Computed values

With GAM, we obtain for trigonal TlAg$_{2}$KSe$_{2}$ [No. 164] (remark: doubtful: the gap is so narrow that the bands may be inverted) a hole eff. mass (directional harmonic avg.) of 0.609 m_e.

Calculations on monoclinic ordered BaCaZnAs$_{0.5}$P$_{0.5}$Bi [No. 8] with DFT-HSE06 yield a volume per atom of 29.6 Å3/atom.

With EAM (force field), we obtain for gamma-AlTi (+2.25% strain applied along the [110] axis) (remark: without LO-TO splitting) a highest phonon wavenumber at q = 0 (without LO–TO splitting) of 288 cm⁻¹.

Calculations on tetragonal HgK$_{2}$SiTe$_{4}$ [No. 121] with DFT-HSE06 yield a volume per atom of 34.1 Å3/atom.

Calculations on monoclinic ordered In$_{0.75}$Ga$_{0.25}$P$_{0.5}$Sb$_{0.5}$ [No. 6] with DFT-PBEsol yield a computed band-gap energy of 0.00 eV.

Calculations on PbMnWO6 [P312] (spins up-down-up-down) with DFT-HSE06 yield a magnetization M of 0.00 μB per atom.

Calculations on orthorhombic AlW$_{5}$Ta$_{6}$ [No. 71] with DFT-HSE06 yield a formation energy from the elements of -0.13 eV atom⁻¹.

With DFT-HSE06, we obtain for monoclinic ordered Rb$_{0.5}$K$_{0.5}$C [No. 9] a volume per atom of 27.9 Å3/atom.

With GFN1-xTB (tight binding), we obtain for trigonal ZnPb$_{5}$SeTe$_{5}$ [No. 156] a volume per atom of 28.9 Å3/atom.

Calculations on monoclinic C$_{5}$H$_{5}$ClIN [No. 11] (-0.75% strain applied along the [001] axis) with r2SCANh yield a computed smallest valence-to-conduction band gap at the same k-point of 3.045 eV.

With r2SCAN+SOC, we obtain for tetragonal In$_{3}$PtZr$_{4}$ [No. 123] a computed band-gap energy of 0.00 eV.

Calculations on orthorhombic MgS [No. 63] with DFT-HSE06 yield an electron effective mass m* of 0.50 m_e.

As measured, TaLiO3 (R3c) has a smallest direct gap of 4.9 eV (298 K). Calculations on LiNbO3-type TaLiO$_{3}$ with DFT-HSE06 yield a computed smallest valence-to-conduction band gap at the same k-point of 5.339 eV.

With PBE+U, we obtain for Na2Co2O3F2 [C2] a magnetization M of 0.00 μB per atom.

With MACE-MPA-0 (machine-learned potential), we obtain for orthorhombic PdCo$_{3}$Mn [No. 44] (-2.4% equibiaxial strain in (010)) a volume per atom of 12.1 Å3/atom.

With PET-MAD-S 1.6 (machine-learned potential), we obtain for trigonal In$_{5}$CuPd$_{4}$ [No. 156] (+2% equibiaxial strain in (0001)) an energy difference ΔE with respect to the unstrained lattice of 2.357 meV atom⁻¹ and a direction-averaged in-plane stress σ$_{ip}$ (positive for tension) of 0.935 GPa.

With DFT-PBEsol, we obtain for Mn3Fe3Co2Pt2 [P4mm] a mean density of states in a window of roughly ±0.2 eV centred on E$_{F}$ of 1.138 states/eV per atom and a spin polarization near the Fermi level of 4.02 %.

With HSEsol, we obtain for Mg2ZnHgSSe3 [Pm] a computed smallest valence-to-conduction band gap at the same k-point of 1.730 eV.

With CHGNet 0.3.0 (machine-learned potential), we obtain for rhombohedral TaNi$_{2}$MgO$_{6}$ [No. 146] a volume per atom of 10.7 Å3/atom.

With DFT-PBEsol, we obtain for HfZrMo4O16 [C2] a volume per atom of 12.8 Å3/atom.

Calculations on trigonal ordered HgBe$_{2}$Se$_{1.5}$Te$_{1.5}$ [No. 156] with PET-OMat-S (machine-learned potential) yield a bulk modulus B$_{0}$ of 51 GPa.

With DFT-HSE06, we obtain for monoclinic Ti$_{2}$P$_{2}$O$_{9}$ [No. 14] (-0.8% strain applied along the [010] axis) a maximum first-shell bond length around titanium of 1.971 Å.

With PET-MAD-S 1.6 (machine-learned potential), we obtain for tetragonal MoSrPO$_{2}$ [No. 123] (P = 8 GPa) a volume per atom of 14.9 Å3/atom.

With DFT-PBEsol, we obtain for tetragonal FeCrNb$_{4}$B$_{4}$ [No. 83] a computed band-gap energy of 0.00 eV.

With GFN1-xTB (tight binding), we obtain for MoCo2NiSi5 [Cm] (+1% uniaxial strain along [001]) an energy difference ΔE with respect to the unstrained lattice of 0.399 meV atom⁻¹ and a uniaxial tensile stress (negative in compression) of 0.671 GPa.

With DFT-r2SCAN, we obtain for orthorhombic BiLi$_{9}$Sb$_{2}$ [No. 71] (-0.75% equibiaxial strain in (001)) a volume per atom of 17.7 Å3/atom.

With DFT-HSE06, we obtain for monoclinic ordered Mg$_{0.2}$Hg$_{0.4}$Zn$_{0.4}$Te [No. 5] a computed band-gap energy of 1.12 eV.

Calculations on tetragonal In$_{4}$LiY$_{5}$ [No. 123] with PET-OMat-S (machine-learned potential) yield a formation energy from the elements of -0.41 eV atom⁻¹.

Calculations on CoNiRu [P3m1] with SevenNet-0 (machine-learned potential) yield a Voigt–Reuss–Hill shear modulus of 45.29 GPa, a modulus of elasticity (Hill average) of 126.3 GPa, an elastic constant C$_{11}$ of 256.3 GPa, an elastic constant C$_{12}$ of 156.3 GPa, an elastic constant C$_{13}$ of 149.0 GPa and an elastic constant C$_{33}$ of 400.8 GPa.

Calculations on hexagonal CoLa [No. 194] (+1% biaxial (0001) strain at constant perpendicular cell length) with PBEsol+SOC (remark: doubtful) yield a magnetization M of 0.27 μB per atom.

Calculations on tetragonal Pd$_{2}$PtMn [No. 123] with PET-OMat-S (machine-learned potential) yield a lowest zone-center optical phonon frequency (negative if imaginary) of 123.3 cm⁻¹.

With rigid-ion Morse (force field), we obtain for monoclinic Al$_{2}$SrO$_{4}$ (-1% equibiaxial strain in (100)) an energy difference ΔE with respect to the unstrained lattice of 0.846 meV atom⁻¹ and a direction-averaged in-plane stress σ$_{ip}$ (positive for tension) of -1.062 GPa.